Simulation summary

Tl2GeSe3 (P-1), -0.75% biaxial strain in the (001) plane by DFT (PBEsol) → direction-averaged hole mass m_h (harmonic mean) 0.550 m_0, strain-induced change in total energy 0.407 meV atom⁻¹, mean biaxial stress (tension positive) -0.245 GPa
Cd2Ge2As3P (C2) by DFT (r2SCAN) → cell volume per atom 24.6 Å3/atom
yttrium scandium aluminum oxide Y2ScAlO6 (R-3, No. 148), +0.8% uniaxial strain along [0001] by SevenNet-l3i5 (machine-learned potential) → wavenumber of the lowest-lying optical phonon at the Brillouin zone centre (negative if imaginary) 106.0 cm⁻¹
Lu-Rh-Ni compound LuRh2Ni (P4/mmm, No. 123) by WC → density of states within about 0.2 eV of the Fermi energy 1.210 states/eV per atom, Fermi-surface average of v_F 3.106 10⁵ m/s
AsSe (arsenic monoselenide) (C2/c, No. 15), at 4.5 GPa by HSE06+D3(BJ) → theoretical E_g (direct) 1.416 eV
RuRh2Al3 (P-3m1) by SevenNet-l3i5 (machine-learned potential) → VRH shear modulus G 69.45 GPa, Young's modulus (Voigt–Reuss–Hill average) 186.5 GPa, C11 297.2 GPa, C12 156.7 GPa, C13 144.2 GPa, C33 290.2 GPa
Ag-In compound Ag8In (I4/mmm, No. 139) by PET-OMAD-S (machine-learned potential) → cell volume per atom 17.1 Å3/atom
Cd2Pb3Sn3S8 (Pmm2), +1.5% uniaxial strain along [100], other dimensions held by SOGGA → strain-induced change in total energy 1.499 meV atom⁻¹, σ (uniaxial, tension positive) 1.501 GPa
Sr2MnTaO6 (Fm-3m) by PBEsol+SOC → density of states within about 0.2 eV of the Fermi energy 0.203 states/eV per atom, maximum atom-resolved spin moment 3.535 μB, largest orbital moment magnitude on any atom 0.011 μB
WNbS3Se (P3m1, No. 156) by GFN1-xTB (tight binding) (remark: doubtful: it relaxed to a cell whose proportions differ from the given one's by over 8%) → density of states within about 0.4 eV of the Fermi energy 0.538 states/eV per atom
Ti5WMn4 (P4/mmm), at 16 GPa by LDA (VWN) → density of states within about 0.2 eV of the Fermi energy 1.026 states/eV per atom
BaRhF6 (R-3m) by AM05 → density of states within about 0.2 eV of the Fermi energy 0.885 states/eV per atom